r2SCAN+rVV10 predicts that C7H3ClN4 [P21/c] has a field gradient Vzz (Cl) of 35.1 ×10²¹ V/m², a field gradient's asymmetry (Cl) of 0.22, a quadrupole coupling size (Cl) of 69.3 MHz and a highest NQR line (Cl) of 34.9 MHz.
r2SCAN+rVV10 gives Rb3Sr2USe6 [C2/m] a field gradient Vzz (Sr) of 2.42 ×10²¹ V/m², a field gradient's asymmetry (Sr) of 0.13, a quadrupole coupling size (Sr) of 17.8 MHz and a highest NQR line (Sr) of 2.97 MHz.
r2SCAN+rVV10 gives C8H12Br4CuN6 [P21/c] a field gradient Vzz (Cu) of -12.5 ×10²¹ V/m², a field gradient's asymmetry (Cu) of 0.00, a quadrupole coupling size (Cu) of 66.3 MHz and a highest NQR line (Cu) of 33.2 MHz.
DFT (r2SCAN) predicts that Ba2TiNbS6 [R-3m] has a field gradient Vzz (Ti) of -3.49 ×10²¹ V/m², a field gradient's asymmetry (Ti) of 0.00, a quadrupole coupling size (Ti) of 20.8 MHz and a highest NQR line (Ti) of 4.47 MHz.
DFT (r2SCAN) gives Sr3Cu3Zn [Cmcm] a field gradient Vzz (Zn) of -3.84 ×10²¹ V/m², a field gradient's asymmetry (Zn) of 0.31, a quadrupole coupling size (Zn) of 11.3 MHz and a highest NQR line (Zn) of 3.34 MHz.
DFT (r2SCAN) predicts that Mg2Ir5GaSi2 [P4/mbm] has a field gradient Vzz (Mg) of 0.99 ×10²¹ V/m², a field gradient's asymmetry (Mg) of 0.70, a quadrupole coupling size (Mg) of 4.77 MHz, a highest NQR line (Mg) of 1.33 MHz, a field gradient Vzz (Ga) of 1.99 ×10²¹ V/m² and a field gradient's asymmetry (Ga) of 0.00.
r2SCAN+rVV10 gives Sr2BiInTe5 [Cmc21] a field gradient Vzz (Bi) of -11.9 ×10²¹ V/m², a field gradient's asymmetry (Bi) of 0.29, a quadrupole coupling size (Bi) of 122 MHz, a highest NQR line (Bi) of 20.1 MHz, a field gradient Vzz (In) of 6.96 ×10²¹ V/m² and a field gradient's asymmetry (In) of 0.87.
r2SCAN+rVV10 predicts that Eu3SnI8 [R-3m] has a field gradient Vzz (Sn) of 1.24 ×10²¹ V/m² and a field gradient's asymmetry (Sn) of 0.00.
DFT (r2SCAN) predicts that K2CoAgH6 [P-3m1] has a field gradient Vzz (K) of 2.48 ×10²¹ V/m², a field gradient's asymmetry (K) of 0.00, a quadrupole coupling size (K) of 3.61 MHz, a highest NQR line (K) of 1.81 MHz, a field gradient Vzz (Co) of 1.79 ×10²¹ V/m² and a field gradient's asymmetry (Co) of 0.00.
DFT (r2SCAN) gives RhPdSn6 [C2/m] a field gradient Vzz (Rh) of 3.93 ×10²¹ V/m², a field gradient's asymmetry (Rh) of 0.09, a field gradient Vzz (Pd) of 3.20 ×10²¹ V/m², a field gradient's asymmetry (Pd) of 0.00, a quadrupole coupling size (Pd) of 51.1 MHz and a highest NQR line (Pd) of 15.3 MHz.
DFT (r2SCAN) gives Pt3Cu3Al2 [Pmmm] a field gradient Vzz (Al) of 0.81 ×10²¹ V/m², a field gradient's asymmetry (Al) of 0.12, a quadrupole coupling size (Al) of 2.88 MHz and a highest NQR line (Al) of 0.862 MHz.
DFT (r2SCAN) gives Y3PdO6 [R-3] a field gradient Vzz (Y) of 5.58 ×10²¹ V/m² and a field gradient's asymmetry (Y) of 0.19.